Calculated properties

the iron telluride Fe2Te (C2/m) was studied in SCAN+rVV10, where its N(E) within ~0.4 eV of E_F equals 0.655 states/eV per atom, its spin polarization P close to the Fermi level equals -26.41 % and its highest spin magnetic moment among all atomic sites equals 2.711 μB.

Within DFT (PBEsol), ZrNbW4Cr2N4 (I4mm) (+1.2% uniaxial strain along [001]) is found to have a N(E) within ~0.4 eV of E_F of 0.357 states/eV per atom and a uniaxial stress σ (positive in tension) of 5.554 GPa.

Within DFT (PBEsol), the indium yttrium sulfide InYS2 (Cmme) is found to have a N(E) within ~0.4 eV of E_F of 0.207 states/eV per atom.

the uranium cobalt silicide UCo2Si2 (Fmmm) (+1% equibiaxial strain in (001)) was studied in DFT (r2SCAN), where its N(E) within ~0.4 eV of E_F equals 0.666 states/eV per atom, its spin polarization P close to the Fermi level equals 13.98 % and its highest spin magnetic moment among all atomic sites equals 2.139 μB.

Within SG4, intermetallic Ta8NbV5 (Pm) is found to have a N(E) within ~0.4 eV of E_F of 1.493 states/eV per atom.

Within OFR2, intermetallic La3Pd4Ag4 (Immm) (lattice parameters set to La3Pd4Zn4 values) is found to have a N(E) within ~0.4 eV of E_F of 0.464 states/eV per atom.

Ta5Nb3Mn4In4 (I4mm) (at 7.5 GPa) was studied in LDA (VWN), where its N(E) within ~0.4 eV of E_F equals 0.724 states/eV per atom.

Co6TiSi4 (P-6m2) (at 8 GPa) was studied in DFT (PBEsol), where its N(E) within ~0.4 eV of E_F equals 0.719 states/eV per atom.